Formula; Symmetry; Case; Method; Result
La2ScPt4Ga3; P-4m2, #115; neutral Vac_{Pt} defect (site 3 of 3), relative to the pure elements, supercell of 30 atoms; r²SCAN; formation energy E_f 2.96 eV
UHg2; P6/mmm, #191; (10-10) slab, 4.4 Å thick film; PBEsol; work function 4.38 eV
Ti2NAs; R3m; (11-20) surface, 4.7 Å film; r2SCAN+D3(BJ); conduction band minimum below the vacuum level 4.14 eV
Sc7Rh2Se2; Imm2; (010) surface, 21.0 Å film; PET-OMat-S (machine-learned potential); surface energy γ 1.61 J/m^2